DFT results

formula; case; method; remark; ⁹¹Zr hyperfine interaction tensor eigenvalue closest to zero [MHz]; zirconium-91 principal hyperfine coupling (intermediate in magnitude) [MHz]; zirconium-91 principal hyperfine coupling (largest in magnitude) [MHz]
m-ZrO2; Nb_Zr-H_i complex, charge +1, spin 1/2, about C1 symmetry, nucleus: Zr with 7 O at 2.05 to 2.26 Å, 3.41 Å from the atom with the most spin; HSE06; "hardly checked against measurements for such a metal; the isotropic part is numerically unsure by about 3 MHz; the isotropic part lacks core polarization"; -9.66; -10.9; -11.4